According to r2SCAN+rVV10 with HSE06 band edges, the monoclinic YNbO4 (010)/wurtzite-derived Zn2PN3 (100) interface has a valence band offset ΔE_v (positive if lower in Zn2PN3) of -1.47 eV and a conduction band offset ΔE_c (positive if lower in Zn2PN3) of -0.50 eV.

At the r2SCAN+rVV10 level, Cm ScAl3N4(010) on monolayer WS2 (remark: this method missed its lab check) shows a film ε_∞,zz (z along the surface normal) of 4.80.